Formula  Symmetry  Case  Method  Remark  Result
Si  Fd-3m  Cr on Si's site at the 90° Shockley partial, Burgers vector 1/6⟨112⟩, line along ⟨110⟩, glide plane (111), core structure: glide set, with the single-period reconstruction, one defect per 15.4 Å of line  dielectric-dependent r²SCAN hybrid on r²SCAN geometries  the same calculation in r2SCAN missed its lab check  defect–dislocation binding energy at midgap EF, q = -1 at the core and q = 0 in the bulk, positive for attraction 1.20 eV
carborundum  F-43m  substitutional Ti on the Si site at the C-core 30° Shockley partial, Burgers vector 1/6⟨112⟩, line along ⟨110⟩, glide plane (111), core structure: glide set, with its core atoms paired along the line, one defect per 12.3 Å of line  HSE06 on r²SCAN geometries  the same calculation in r2SCAN missed its lab check in Si  segregation energy to the dislocation for charge state 0, sign chosen so that positive means attraction 0.75 eV
gallium monoarsenide  F-43m  iron on the gallium sublattice at the Ga core of an undissociated 60° perfect dislocation, Burgers vector 1/2⟨110⟩, line along ⟨110⟩, glide plane (111), core structure: glide set, with a 5/7 ring and a single period, one defect per 16.0 Å of line  r²SCAN  this method missed its lab check in Si  segregation energy to the dislocation for charge state 0, sign chosen so that positive means attraction 0.23 eV